First-principles data

AlAgGeTe4 (I-4) | r²SCAN and r²SCAN+rVV10 | static εr 12
ordered Cd0.2Zn0.8Se0.8S0.2 (Imm2) | r2SCAN | static εr 10
ordered Sr0.75Ca0.25SnO3 (Pm) | r2SCAN | static εr 16
MoYO3 (Pnma) | r²SCAN+U and HSE06 | static εr 19
CrIn2F8 (C2/m) | r²SCAN+U and HSE06 | static εr 6
Sb2SeS2 (C2/m) | r²SCAN and r²SCAN+rVV10 | static εr 43
Nb2MgS4 (Pnnm) | r2SCAN | static εr 14
V4NiCuO12 (C2) | r²SCAN+U and HSE06 | static εr 9